Computed values

Q: What does r2SCAN molecular dynamics give for the recoil ejection of WO from the surface of clean W(110) + 4.7 O/nm² (WO incl. shared ligands, outward surface-normal recoil of 16.07 eV (one trajectory), 10 W-W, 1 W-O, 2 O-W surface bonds, W 1.15 Å below the top atom, 0.85 nm² cell, 0 K)?
A: The θ_exit (from the surface normal, as the W comes clear) is 16 deg, the lateral kinetic energy of the W atom as it clears the surface is 0.14 eV, the slab kinetic energy as the W atom clears the surface is 1.95 eV and the maximum substrate atom displacement at the moment of W escape is 1.79 Å.

Q: What does r2SCAN molecular dynamics give for the recoil ejection of Zn from the surface of a-InGaZnO4 with OH (reconstructed) + 3.4 HF nm⁻² (0 K, 1.16 nm² cell, one trajectory: Zn kicked outward along the normal with 10.38 eV, 3 Zn-O and 1 Zn-F bonds to the surface, 1.29 Å below the topmost atom) (remark: may be off, as the trajectory didn't conserve energy well; a learned potential made the glass)?
A: The ejection angle from the surface normal as the ZnF(OH) clears the surface is 14 deg, the in-plane centre-of-mass kinetic energy of the ZnF(OH) group as it comes free is 0.04 eV, the rotation-vibration kinetic energy of the ZnF(OH) fragment as it breaks free of the surface is 1.77 eV, the slab kinetic energy as ZnF(OH) clears the surface is 1.57 eV and the maximum slab-atom displacement d_max as the ZnF(OH) clears the surface is 1.55 Å.

Q: What does r2SCAN molecular dynamics give for the recoil ejection of F from the surface of Si0.5Ge0.5 (100) (2×1) dimer-reconstructed surface, one H per dimer atom, partly F-substituted (4.9 F/nm² in place of H) (outermost F atom with 1 F-Si bond to the surface, 5.167 eV recoil along the outward surface normal, 1.22 nm² cell, 0 K, single trajectory) (remark: may be off, as the trajectory didn't conserve energy well)?
A: The ejection angle from the surface normal as the F3Si clears the surface is 35 deg, the in-plane centre-of-mass kinetic energy of the F3Si group as it comes free is 0.08 eV, the rotation-vibration kinetic energy of the F3Si fragment as it breaks free of the surface is 1.35 eV, the slab kinetic energy as F3Si clears the surface is 0.17 eV and the maximum slab-atom displacement d_max as the F3Si clears the surface is 0.19 Å.

Q: What does r2SCAN molecular dynamics give for the recoil ejection of MoH from the surface of initially bare Mo(110), then modified (added H: 14.3 per nm²) (kick along the outward normal to the group MoH as a whole with ligands that it shared with its neighbours, which has 10 Mo-Mo, 2 Mo-H and 2 H-Mo bonds to the surface and whose Mo lies 1.08 Å below the highest atom, 0.84 nm² cell at 0 K, one trajectory after a recoil of 8.426 eV)?
A: The θ_exit (from the surface normal, as the Mo comes clear) is 27 deg, the lateral kinetic energy of the Mo atom as it clears the surface is 0.07 eV, the slab kinetic energy as the Mo atom clears the surface is 0.40 eV and the maximum substrate atom displacement at the moment of Mo escape is 0.64 Å.